Calculated properties

[hybrid DFT (HSE06)] HZO [No. 7], cobalt substitutional on hafnium (Co_Hf), polar orthorhombic phase, Hf and Zr in alternate (001) planes, charge -3, spin 1, about C1 symmetry, nucleus: Co with 3 O at 2.02 to 2.09 Å, part of the defect and with the most spin (remark: transition-metal guests' couplings missed their lab check; the orbital term is left out, and may be large): principal ⁵⁹Co hyperfine value (smallest in size) = -173 MHz, principal ⁵⁹Co hyperfine value (middle in size) = -246 MHz, principal ⁵⁹Co hyperfine value (largest in size) = -252 MHz, core-polarization part of the isotropic ⁵⁹Co hyperfine coupling = -256 MHz